Simulation summary

Task: estimate the r²SCAN result for rhombohedral CsClF6 (R-3, No. 148) (-1.6% biaxial strain in the (0001) plane).
Answer: lowest zone-center optical phonon frequency (negative if imaginary) 67.35 cm^-1, ⟨ε∞⟩ 2.470, isotropically averaged refractive index n(λ → ∞) 1.572 and birefringence (ne − no) 0.010

Task: estimate the r2SCANh result for monoclinic CdZn3S3Te (Cm, No. 8).
Answer: calculated Eg 1.30 eV

Q: What does GGA-PBEsol give for orthorhombic InGa3Al2Sb6 (Pmm2, No. 25) (remark: without LO-TO splitting)?
A: The maximum zone-center phonon frequency (no LO-TO splitting) is 320 cm^-1.

Q: What does PET-MAD-S 1.6 (machine-learned potential) give for FeSi-type ruthenium monosilicide (P213, No. 198) (remark: without LO-TO splitting)?
A: The maximum zone-center phonon frequency (no LO-TO splitting) is 405 cm^-1.